First-principles data

formula  symmetry  system  method  result
SnGeO4  No. 47  -  MACE-MPA-0+D3(BJ) (machine-learned potential)  E_form -1.83 eV/atom
Sr2AlO3H  No. 107  pressure: 3 GPa  DFT-r2SCAN  relative change in volume ΔV/V0 -2.718 %